{"compound": "Al4 As4 Te1 Zn1", "space_group": "R3m", "system": "in the unit cell of ZnAl4As4Se", "method": "r2SCAN meta-GGA", "theoretical minimum direct energy gap [eV]": 2.024}